Simulation summary

DD-PBE0 on HSE06 geometries gives Mn on Ga's site next to interstitial N in wurtzite GaN (P63mc) (charge 0, spin 5/2, about C1 symmetry, nucleus: Ga with 4 N at 1.91 to 1.96 Å, 3.38 Å from the atom with the most spin) (remark: a state with opposed spins is lower; not HSE06's ground state; the isotropic part lacks core polarization) a Fermi contact term for ⁶⁹Ga of 35.7 MHz and a ⁶⁹Ga anisotropic hyperfine parameter b (A∥ = a + 2b) of 4.73 MHz.

r2SCAN on HSE06 geometries gives the titanium–gallium complex (Ti_Zr–Ga_Zr) in monoclinic zirconia (charge 0, spin 1/2, about C1 symmetry, nucleus: O with 1 Ti at 2.08 Å and 3 Zr at 2.19 to 2.38 Å, 2.47 Å from the atom with the most spin) (remark: a lower, rearranged state exists; in a test radical the isotropic part was over 25% off the all-electron value) an isotropic hyperfine interaction with the oxygen-17 nucleus of -24.5 MHz and a ¹⁷O anisotropic HFCC A_aniso (A∥ = A_iso + 2A_aniso) of -14.4 MHz.

PBEsol on HSE06 geometries gives the copper–zirconium complex (Cuᵢ–Zr_Hf) in monoclinic hafnium oxide (P2₁/c, monoclinic) (charge 0, spin 1/2, about C1 symmetry, nucleus: Cu with 3 O at 1.95 to 2.19 Å, 1 Zr at 2.55 Å and 3 Hf at 2.63 to 2.74 Å, part of the defect, 2.55 Å from the atom with the most spin) (remark: not checked against measurements; this charge is never the stable one) a nuclear quadrupole coupling constant e²qQ/h of ⁶³Cu of -33.2 MHz.

HSE06 on r2SCAN geometries predicts that a Ga atom (bonded to 4 O; 2.61 Å from the defect) at interstitial H (charge -1; as a hydroxyl; nearest metals Ga at 2.4 Å, Ga at 2.6 Å, Ga at 2.6 Å, Zn at 2.7 Å and Zn at 2.8 Å) in non-crystalline In–Ga–Zn oxide with [In]:[Ga]:[Zn] = 1:1:4 (remark: such values missed their lab check; a learned potential made the glass; it may ionize in a larger cell; metals trap two of the electrons, and in HSE06 such forms are almost never as stable as charge +1; includes a lasting rearrangement of the glass; the sign means little, as η is near 1) has a ⁷¹Ga quadrupolar coupling constant C_Q of 10.2 MHz.

r²SCAN gives a Ga atom (bonded to 4 O; 3.77 Å from the defect) at an O vacancy (charge +2; the missing O was bonded to 3 Ga; nearest metals Ga at 1.8 Å, Ga at 2.4 Å, Ga at 2.6 Å, Ga at 2.9 Å and Ga at 3.3 Å) in Ga-Zn-O in the amorphous phase (Ga:Zn at. ratio 5:1) (remark: not checked against measurements; a learned potential made the glass; includes a lasting rearrangement of the glass; without the cell's charged background, about 0.2 eV higher per unit of positive charge; with the core hole its sign may differ) an initial-state Ga 1s binding energy relative to the average for gallium in the defect-free film of 0.01 eV and a ΔEB(Ga 1s, initial state) with respect to the same site in the defect-free cell of -0.23 eV.

G0W0@ωB97X-D3(BJ)//ωB97X-D3(BJ) gives gaseous ZnMe2(SMe2) (name: (dimethyl sulfide)dimethylzinc) (remark: not checked against measurements) a negative of the energy of occupied level 2 relative to vacuum, counted from the highest, degenerate levels grouped of 8.9 eV, a negative of the energy of occupied level 3 relative to vacuum, counted from the highest, degenerate levels grouped of 11.0 eV, a negative of the energy of occupied level 4 relative to vacuum, counted from the highest, degenerate levels grouped of 12.2 eV, a negative of the energy of occupied level 5 relative to vacuum, counted from the highest, degenerate levels grouped of 12.8 eV, a negative of the energy of occupied level 6 relative to vacuum, counted from the highest, degenerate levels grouped of 13.1 eV and a negative of the energy of occupied level 7 relative to vacuum, counted from the highest, degenerate levels grouped of 13.4 eV.

r²SCAN gives an O atom (bonded to 4 In at 2.12 to 2.58 Å) in In-Ga-O in the amorphous phase (In:Ga at. ratio 3:1) (pristine, quenched model 5) (remark: such values missed their lab check; a learned potential made the glass) a nuclear quadrupole coupling constant C_Q of ¹⁷O of 6.65 MHz and an asymmetry parameter of the nuclear quadrupole interaction of 0.68.

r²SCAN gives Be on Ti's site in TiC (Fm-3m) (remark: not checked against measurements) a heat of solution of beryllium (references: bulk Be and bulk Ti) of 5.33 eV.